When the recoil ejection of Mo from the surface of initially clean Mo(110) surface with F at a coverage of 1.2 × 10¹⁴ cm⁻² (0 K, 0.84 nm² cell, one trajectory: Mo kicked outward along the normal with 8.21 eV, 10 Mo-Mo and 1 Mo-F bonds to the surface, 1.48 Å below the topmost atom) is calculated with r2SCAN molecular dynamics, the kinetic energy of the Mo along the normal (at 137.67 fs) is 1.03 eV, the kinetic energy of the Mo along the normal (at 176.9 fs) is 0.64 eV and the kinetic energy of the Mo along the normal (at 225.93 fs) is 0.43 eV.